{"compound": "orthorhombic IrV5", "space_group": "Cmmm, #65", "method": "PBEsol", "B0 [GPa]": 238}
{"compound": "triclinic ordered Zn0.2Cd0.8S0.8Se0.2", "space_group": "P1, #1", "method": "SevenNet-0+D3(BJ) (machine-learned potential)", "B0 [GPa]": 60}
{"compound": "trigonal Co3Mo2Nb2", "space_group": "P3m1, #156", "method": "PET-OMat-S (machine-learned potential)", "B0 [GPa]": 206}
{"compound": "tetragonal ordered AlAs0.5Sb0.5", "space_group": "I-42d, #122", "method": "optB86b-vdW", "B0 [GPa]": 60}